With DFT-PBE, we obtain for Y3BiO4SeS (Amm2) (remark: doubtful: it includes the strain energy of another functional's geometry) an enthalpy of mixing ΔH_mix from the Amm2 end members Y3BiO4Se2 and Y3BiO4S2 of 2.577 meV/atom.